We ran DFT-HSE06 on orthorhombic Sm2SiO4Te [Pbcm] (remark: 4f levels left out) and found that its theoretical bandgap energy is 2.8 eV.